Computed values

Task: estimate the r2SCAN+rVV10 result for orthorhombic Rh2Si (space group Pnma).
Answer: Rh spin moment 0.00 μB

Q: What does BEEF-vdW give for Heusler Rh2MnSn (space group Fm-3m)?
A: The Rh spin moment is 0.00 μB and the Mn spin moment is 3.90 μB.